Computed values

α-Al2O3 (R-3c), Cl on O's site next to F on O's site, charge -1, spin 1/2, about C1 symmetry, nucleus: Al with 5 O at 1.83 to 2.23 Å, 2.44 Å from the atom with the most spin by PBEsol on HSE06 geometries (remark: this charge is never the stable one; the isotropic part lacks core polarization) → ²⁷Al Fermi contact coupling A<sub>iso</sub> 766 MHz, ²⁷Al anisotropic hyperfine constant b (A∥ = a + 2b) 24.4 MHz
2H-AlN, defect pair of sulfur substituting for nitrogen and carbon substituting for nitrogen, charge +1, spin 1/2, about Cs symmetry, nucleus: Al with 3 N at 1.87 to 1.89 Å and 1 C at 2.03 Å, 2.03 Å from the atom with the most spin by DD-PBE0 on HSE06 geometries (remark: the isotropic part lacks core polarization) → ²⁷Al Fermi contact coupling A<sub>iso</sub> 46.1 MHz, ²⁷Al anisotropic hyperfine constant b (A∥ = a + 2b) 15.5 MHz